{"formula": "NaCa₁₁Mg₃₂Rh₁₆", "sg": "P4mm, No. 99", "case": "(1 0 0) surface plane", "xc": "r2SCAN", "E_surf [J/m^2]": 1.0}
{"formula": "La₂BeB₇", "sg": "Pmc2₁, No. 26", "case": "(1 1 1) surface plane", "xc": "r2SCAN", "E_surf [J/m^2]": 1.9}
{"formula": "TbBeP", "sg": "P6₃/mmc, No. 194", "case": "(0001) surface plane", "xc": "r2SCAN", "E_surf [J/m^2]": 1.5}
{"formula": "Rb₂MgZn₂Si₂H₁₀", "sg": "C2/m, No. 12", "case": "(1 1 0) surface plane", "xc": "r2SCAN", "E_surf [J/m^2]": 0.2}
{"formula": "LaCeN₃", "sg": "Cmcm, No. 63", "case": "(1 0 0) surface plane", "xc": "r2SCAN", "E_surf [J/m^2]": 0.8}
{"formula": "LaB₃O₆", "sg": "R3̄c, No. 167", "case": "(101̄4) surface plane", "xc": "r²SCAN+rVV10", "E_surf [J/m^2]": 0.3}
{"formula": "Zr2RhPt7", "sg": "Cmmm", "case": "(131) surface", "xc": "r2SCAN", "E_surf [J/m^2]": 2.1}
{"formula": "RbCdBrCl₂", "sg": "P4/mbm, No. 127", "case": "(1 0 2) surface plane", "xc": "r²SCAN+rVV10", "E_surf [J/m^2]": 0.3}
{"formula": "AlSi4C4N", "sg": "Cmc21", "case": "(010) surface, another cut", "xc": "r2SCAN", "E_surf [J/m^2]": 2.6}
{"formula": "NbFeSi₂", "sg": "Pbam, No. 55", "case": "(1 1 0) surface plane", "xc": "r2SCAN", "E_surf [J/m^2]": 2.1}
{"formula": "CsTaP2", "sg": "C2/c", "case": "(130) surface", "xc": "r2SCAN", "E_surf [J/m^2]": 0.2}
{"formula": "Rb₂Ge₂SiO₇", "sg": "P2₁, No. 4", "case": "(0 0 1) surface plane", "xc": "r²SCAN+rVV10", "E_surf [J/m^2]": 0.6}
{"formula": "Zr3Al6Ge", "sg": "Cmmm", "case": "(130) surface", "xc": "r2SCAN", "E_surf [J/m^2]": 1.5}
{"formula": "chalcopyrite BeSiN₂", "case": "(1 0 2) surface plane", "xc": "r2SCAN", "E_surf [J/m^2]": 2.9}
{"formula": "Sc₇C₂O₆", "sg": "Fm3̄m, No. 225", "case": "(1 0 0) surface plane", "xc": "r2SCAN", "E_surf [J/m^2]": 1.2}
{"formula": "Ti3W10C13", "sg": "R-3m", "case": "(01-12) surface", "xc": "r2SCAN", "E_surf [J/m^2]": 3.5}
{"formula": "GeS₂", "sg": "I4̄2d, No. 122", "case": "(1 0 1) surface plane", "xc": "r2SCAN", "remark": "may be polar", "E_surf [J/m^2]": 0.2}
{"formula": "Ba₈Ga₃", "sg": "C2/m, No. 12", "case": "(3 1 1̄) surface plane", "xc": "r²SCAN+rVV10", "E_surf [J/m^2]": 0.5}
{"formula": "TiFe₅Si₂", "sg": "P4/mmm, No. 123", "case": "(1 1 2) surface plane", "xc": "r2SCAN", "E_surf [J/m^2]": 2.3}
{"formula": "BaPd₇ClF₁₅", "sg": "Pm, No. 6", "case": "(0 1 1) surface plane", "xc": "r2SCAN", "remark": "perhaps lowered by a distortion", "E_surf [J/m^2]": 0.5}
{"formula": "PaV2Si2C", "sg": "I4/mmm", "case": "(110) surface", "xc": "r2SCAN", "E_surf [J/m^2]": 1.9}
{"formula": "Mg6Zn7InTe7Se7", "sg": "R3", "case": "(10-14) surface", "xc": "r2SCAN", "remark": "may be polar", "E_surf [J/m^2]": 0.5}
{"formula": "Na5WSbSe8", "sg": "Fdd2", "case": "(331) surface", "xc": "r²SCAN+rVV10", "remark": "perhaps lowered by a distortion", "E_surf [J/m^2]": 0.3}
{"formula": "LaYAl2O6", "sg": "Pmc21", "case": "(001) surface", "xc": "r2SCAN", "E_surf [J/m^2]": 1.6}